formula & symmetry & case & method & specific surface energy [J m-2] \\
\hline
(110)-oriented Al$_{2}$Ru surface & I4/mmm & Al2Ru termination above Al2Ru & DFT (r2SCAN) & 1.9 \\
(011)-oriented AlNaI$_{4}$ surface & Pnma & I termination above I and I & r²SCAN+rVV10 & 0.1 \\
(10-10)-oriented HgRb$_{6}$Se$_{4}$ surface & P6$_{3}$mc & 2 Rb termination above Se & r²SCAN+rVV10 & 0.4 \\
(100)-oriented orthorhombic Zn$_{2}$BaAs$_{2}$ surface & - & a half layer of Ba termination above As, Zn, Zn, As, As, Zn, Zn, As, 2 Ba and As & DFT (r2SCAN) & 0.8 \\
(301)-oriented Pt$_{8}$Ti surface & I4/mmm & Pt8Ti termination above Pt8Ti & DFT (r2SCAN) & 1.9 \\
(001)-oriented CdPdEu surface & Pnma & Eu termination above Pd & DFT (r2SCAN) & 1.0 \\
W6Fe6C & Fd-3m & (100) surface, ending in half a plane of Fe over 2 Fe and W & DFT (r2SCAN) & 2.8 \\
(001)-oriented Bi$_{3}$AsTe$_{3}$ surface & P2$_{1}$/m & Te termination above BiTe & r²SCAN+rVV10 & 0.2 \\
(10-10)-oriented SnPtNd surface & P-62m & Nd termination above Pt & DFT (r2SCAN) & 1.2 \\
(310)-oriented columbite-type V$_{2}$ZnO$_{6}$ surface & - & 3 O termination above ZnV$_{2}$ & DFT (r2SCAN) & 0.6 \\
(110)-oriented beta-In$_{2}$S$_{3}$ surface & - & a half layer of In$_{3}$S$_{6}$ termination above In & DFT (r2SCAN) & 0.4 \\
(131)-oriented WNbB$_{3}$ surface & Cmcm & B termination above B and W & DFT (r2SCAN) & 2.1 \\
(010)-oriented MoTaO$_{4}$ surface & Cmmm & O termination above TaMoO$_{2}$ & r²SCAN+U & 0.9 \\
SrCu2(SeO3)2Cl2 & P21 & (001) surface, ending in Cu over SeO2Cl & DFT (r2SCAN) & 0.3 \\
(011)-oriented monoclinic NbFeO$_{4}$ surface & P2/c & O termination above Fe & r²SCAN+U & 1.1 \\
(010)-oriented Ba$_{3}$P$_{14}$ surface & P2$_{1}$/c & a half layer of Ba termination above P & DFT (r2SCAN) & 0.4 \\
(10-4)-oriented Ca$_{2}$B$_{2}$O$_{5}$ surface & P2$_{1}$/c & O termination above 2 O & DFT (r2SCAN) & 0.5 \\
(110)-oriented A15 GaMo$_{3}$ surface & - & a half layer of Ga termination above Mo & DFT (r2SCAN) & 2.8 \\
CaMg2Au & Cmcm & (001) surface, ending in Mg over CaAu & DFT (r2SCAN) & 0.9 \\
(112)-oriented D022 Ni$_{3}$Ta surface & I4/mmm & Ni3Ta termination above Ni3Ta & DFT (r2SCAN) & 2.6 \\
(10-10)-oriented CuZr$_{6}$As$_{2}$ surface & P-62m & Zr termination above As, Zr and Zr$_{2}$Cu & DFT (r2SCAN) & 1.7 \\
(20-1)-oriented α-Hf$_{2}$O$_{9}$P$_{2}$ surface & C2/m & O termination above O and P & DFT (r2SCAN) & 0.8 \\
(001)-oriented BePd$_{2}$ surface & I4/mmm & Pd termination above Be & DFT (r2SCAN) & 1.6 \\
(0001)-oriented CrTlTe$_{2}$ surface & P-3m1 & a half layer of Tl termination above Te & r²SCAN+rVV10 & 0.3 \\